Calculations on the gas-phase reaction Rh(acac)3 → Rh(acac)2 + acac (acac: acetylacetonato) with ωB97M-V//PBE0-D3(BJ) (remark: not checked against measurements) yield a bond dissociation enthalpy at 298 K of 276.9 kJ/mol, a Gibbs energy of reaction at 298 K and 1 bar of 206 kJ/mol, a Gibbs energy of reaction at 500 K and 1 bar of 156 kJ/mol and a Gibbs energy of reaction at 700 K and 1 bar of 107 kJ/mol.
With ωB97M-V//PBE0-D3(BJ), we obtain for the gas-phase reaction Zr(CH2SiMe3)Cl3 → ZrCl3 + CH2SiMe3 (remark: not checked against measurements) a bond dissociation enthalpy at 298 K of 308.0 kJ/mol, a Gibbs energy of reaction at 298 K and 1 bar of 251 kJ/mol, a Gibbs energy of reaction at 500 K and 1 bar of 210 kJ/mol and a Gibbs energy of reaction at 700 K and 1 bar of 171 kJ/mol.
With r2SCAN-D4//PBE0-D3(BJ), we obtain for the gas-phase reaction SnF4(SMe2) → SnF4 + Me2S (remark: not checked against measurements) a bond dissociation enthalpy at 298 K of 104.5 kJ/mol.
With ωB97M-V//PBE0-D3(BJ), we obtain for the gas-phase reaction NbO(NEtMe)3 → NbO(NEtMe)2 + NEtMe (remark: not checked against measurements) a bond dissociation enthalpy at 298 K of 346.3 kJ/mol, a Gibbs energy of reaction at 298 K and 1 bar of 282 kJ/mol, a Gibbs energy of reaction at 500 K and 1 bar of 238 kJ/mol and a Gibbs energy of reaction at 700 K and 1 bar of 194 kJ/mol.